orthorhombic MgPt7Ge2Bi2 (space group Fmmm), point defect Al_Ge, sublattice concentration 1/4 | SG4 | density of states within about 0.4 eV of the Fermi level: 0.563 states/eV per atom
tetragonal AgCu7 (space group I4/mmm), (100) surface, film 5.5 angstroms in thickness | r2SCAN meta-GGA | mean distance to the nearest neighbour: 2.498 Å | distance between the film's outermost nuclei: 3.926 Å | shortest distance between two atoms: 2.429 Å
cubic LaYAgAl (space group F-43m) | OFR2 (remark: doubtful: it includes the strain energy of another functional's geometry) | energy of formation: -0.3 eV per atom
Au7Bi (space group Fm-3m) | MS-B86bl | density of states within about 0.4 eV of the Fermi level: 0.339 states/eV per atom
tetragonal Ca4Ag3Bi8 (space group P-4m2), point defect Bi_Ag⁰ (site 2 of 3), 30-atom supercell, referenced to the pure elements | r2SCAN meta-GGA (remark: doubtful) | defect formation energy: 0.4 eV
monoclinic Ca3Ni2Ga3 (space group C2/m), (010) surface, film 6.1 angstroms in thickness | r2SCAN meta-GGA | mean distance to the nearest neighbour: 2.572 Å | distance between the film's outermost nuclei: 4.097 Å | shortest distance between two atoms: 2.298 Å
Zr3Zn4In2 (space group C2/m) | DFT (PBEsol) | lowest optical phonon at the zone centre (negative if imaginary): 60.49 cm⁻¹
Pt4Si (space group P4/nmm) | SevenNet-0 (machine-learned potential) (remark: without LO-TO splitting) | top optical phonon: 370 cm⁻¹
tetragonal SrPd2P4 (space group I4/mmm), (100) surface, film 6.9 angstroms in thickness | HSE06 hybrid DFT | calculated band gap: 0.0 eV
trigonal Pb2CdSTe2 (space group P-3m1), (11-20) surface, film 8.7 angstroms in thickness | HSE06 hybrid DFT | mean distance to the nearest neighbour: 2.791 Å | distance between the film's outermost nuclei: 7.851 Å | shortest distance between two atoms: 2.698 Å
tetragonal Sr2MnRh4Sb3 (space group P-4m2) | MACE-MPA-0 (machine-learned potential) (remark: not the ground state) | energy of formation: -0.6 eV per atom
SrScAgSSe2 (space group Cmcm), (110) surface, 11.5 Å film | r2SCAN meta-GGA | surface energy: 0.6 J/m²